{"formula": "tungstenite (tungsten(IV) sulfide)", "sg": "P63/mmc", "xc": "r2SCAN+rVV10", "minimum W–S interatomic distance [angstrom]": 2.41}
{"formula": "Y4Zr3O12", "sg": "P-1", "case": "point defect Cl_O, Wyckoff 2i, x = 0.41, y = 0.58, z = 0.18, growth conditions giving the defect its lowest formation energy", "xc": "r2SCAN with HSE06 band edges", "formation energy (EF = Eg/2) [eV]": 0.94}
{"formula": "Ti0.5Sc0.5Rh3", "sg": "Pm-3m", "case": "random alloy", "xc": "r2SCAN meta-GGA", "E_form [eV/atom]": -0.66}
{"formula": "ordered Ge0.5Si0.5O2", "sg": "P3121", "case": "(01-11) slab, half a layer of GeO2 termination above GeO2 and Si, from the bulk band edges", "xc": "HSE06 hybrid DFT", "IP [eV]": 9.15}
{"formula": "YBi15O24", "sg": "Pm", "case": "(011) slab, 2 O termination above O and 2 O, from the bulk band edges", "xc": "r2SCAN meta-GGA", "electron affinity [eV]": 3.73}
{"formula": "MoNiP8", "sg": "P-31c", "case": "(10-11) surface, ending in 3 P over P", "xc": "r2SCAN meta-GGA", "WF [eV]": 5.15}
{"formula": "AgIn(Te1−xSx)2 (x = 0.25)", "sg": "I-42d", "case": "chemically disordered alloy", "xc": "HSE06 hybrid DFT", "calculated band-gap energy [eV]": 0.97}
{"formula": "CaIr2P2", "sg": "P3221", "case": "(10-10) slab, half a layer of P termination above P and Ir, from the bulk band edges", "xc": "HSE06 hybrid DFT", "electron affinity [eV]": 4.39}
{"formula": "TmCuAs2", "sg": "P4/nmm", "case": "(001) slab, half a layer of As termination above Tm", "xc": "r2SCAN meta-GGA", "WF [eV]": 5.10}
{"formula": "MgPSeS2", "sg": "C2/m", "case": "S vacancy", "xc": "DD-RSH-CAM", "(-1/-2) double acceptor level above the valence band [eV]": 3.70, "(-1/-2) double acceptor level below the conduction band [eV]": 0.38}
{"formula": "monoclinic diarsenic triselenide", "sg": "P21/c", "case": "point defect Sn_As, atomic position 4e: 0.37, 0.2, 0.76", "xc": "HSE06 hybrid DFT", "PL FWHM (300 K, electron capture, initial charge 0) [eV]": 0.35}
{"formula": "SrCa2Ag", "sg": "Cmcm", "case": "(001) surface, ending in Ca over SrAg", "xc": "r2SCAN meta-GGA", "WF [eV]": 2.69}
{"formula": "AgMoO2(PO4)", "sg": "P21/c", "case": "Sr on Ag's site, site 4e at 0.08 0.21 0.13, in the growth that favours it most", "xc": "r2SCAN with HSE06 band edges", "remark": "further charges may be stable", "formation energy (EF = Eg/2) [eV]": -0.11}
{"formula": "indium monophosphide", "case": "interstitial molybdenum diffusion, charge state +1, unpaired electrons: 5", "xc": "HSE06 hybrid DFT", "remark": "The test that the top is a first-order saddle didn't settle", "migration barrier in all three dimensions [eV]": 1.02}
{"formula": "Sr3V1.5Ti0.5O7", "sg": "I4/mmm", "case": "chemically disordered alloy", "xc": "r2SCAN+U", "E_form [eV/atom]": -3.10}
{"formula": "Ni4Pt", "sg": "I4/m", "case": "(121) surface, ending in Ni4Pt over Ni4Pt", "xc": "r2SCAN meta-GGA", "WF [eV]": 4.93}
{"formula": "rutile GeO2", "sg": "P42/mnm", "case": "N on O's site, in the growth that favours it most", "xc": "r2SCAN with HSE06 band edges", "formation energy (EF = Eg/2) [eV]": 2.59}
{"formula": "silver orthothiophosphate", "sg": "Pmn21", "case": "point defect O_S, Wyckoff position 2a at (0, 0.81, 0.16), chemical potentials most favourable to the defect", "xc": "r2SCAN with HSE06 band edges", "formation energy (EF = Eg/2) [eV]": 0.49}
{"formula": "Cu2CdSiSe3S", "sg": "Cm", "case": "(11-2) slab, Se termination above Si, from the bulk band edges", "xc": "r2SCAN meta-GGA", "electron affinity [eV]": 4.27}
{"formula": "B1 sodium bromide", "case": "(210) slab, NaBr termination above NaBr", "xc": "r2SCAN+rVV10", "isotropic surface stress f (tensile positive) [N/m]": 0.2}
{"formula": "molybdenum(IV) telluride", "sg": "P-6m2", "case": "point defect H_i", "xc": "r2SCAN+rVV10 with HSE06 band edges", "(+1/0) donor level above the valence band [eV]": 0.99, "(+1/0) donor level below the conduction band [eV]": 0.28, "(0/-1) acceptor level above the valence band [eV]": 1.27, "(0/-1) acceptor level below the conduction band [eV]": 0.00}
{"formula": "manganese(II) chromate", "sg": "Cmcm", "case": "(112) slab, O termination above O, O and CrO, from the bulk band edges", "xc": "HSE06 hybrid DFT", "IP [eV]": 6.96}
{"formula": "molybdenum(IV) selenide", "sg": "P63/mmc", "xc": "HSE06 hybrid DFT", "calculated Eg (1L) [eV]": 1.90}
{"formula": "wurtzite carborundum", "case": "point defect P_Si, in the growth regime where the defect forms most readily", "xc": "r2SCAN with HSE06 band edges", "remark": "further charges may be stable", "formation energy in the +1 charge state with the Fermi level at the valence band maximum [eV]": -1.27, "formation energy in the 0 charge state with the Fermi level at the valence band maximum [eV]": 1.85}
{"formula": "InAs0.378Sb0.622", "sg": "F-43m", "case": "random alloy", "xc": "r2SCAN+rVV10", "average first-neighbour In–As interatomic distance [angstrom]": 2.66, "average first-neighbour In–Sb interatomic distance [angstrom]": 2.81}
{"formula": "Zr3Pd4", "sg": "R-3", "case": "point defect v_Zr⁰, zirconium chemical potential at its upper limit", "xc": "r2SCAN meta-GGA", "unrelaxed defect formation energy [eV]": 2.96, "change in total magnetic moment [μ_B]": 0.0}
{"formula": "NbO-type tungsten mononitride", "case": "(111) slab, half a layer of N termination above W", "xc": "r2SCAN meta-GGA", "specific surface energy [J m⁻²]": 2.76}
{"formula": "Pb5ZrTi4O15", "sg": "Cmm2", "case": "(130) surface, ending in PbO over O, from the bulk band edges", "xc": "r2SCAN meta-GGA", "IP [eV]": 5.53}
{"formula": "Ba2MnTeO6", "sg": "Fm-3m", "case": "(111) slab, half a layer of Mn termination above BaO3", "xc": "r2SCAN+U", "Mn magnetic moment (topmost sites, within atomic spheres) [μ_B]": 3.76}
{"formula": "FePdTeO6", "sg": "P42nm", "case": "(101) slab, O termination above FeO, from the bulk band edges", "xc": "r2SCAN meta-GGA", "electron affinity [eV]": 6.11}
{"formula": "Y2RhSi3", "sg": "P63/mmc", "case": "(10-11) surface, ending in 3 Si over Rh and 4 Y", "xc": "r2SCAN meta-GGA", "Δz of surface Si (positive away from the slab center) [angstrom]": -0.04}
{"formula": "Ag2BeSiSe4", "sg": "I-4", "case": "point defect v_Si", "xc": "r2SCAN with HSE06 band edges", "unpaired-electron count n_unp at a net charge of +2": 0.00, "unpaired-electron count n_unp at a net charge of +1": 1, "unpaired-electron count n_unp at a net charge of 0": 0.00, "unpaired-electron count n_unp at a net charge of -1": 1, "unpaired-electron count n_unp at a net charge of -2": 0.00, "unpaired-electron count n_unp at a net charge of -3": 1}